Calculated properties

r2SCAN+rVV10 run on glassy HfSiO4, reaction Hf-O + H2 → Hf-H + H-O of one molecule with one Hf-O bond, product state at one 2.1 Å bond chosen for a low-energy transition state, attacked Hf bonded to 5 O, leaving O bonded to 3 Hf at 97° and 108° to that bond (remark: a learned potential made the glass; the attacked bond doesn't fully break) finished: Hf–O distance (attacked atom to leaving atom) = 2.37 Å, Hf–H attack distance (target atom to the attacking atom of the molecule) = 1.86 Å, H···H distance (attacking atom of the molecule to transferred atom) = 2.11 Å, distance between the leaving O and the transferred H = 0.97 Å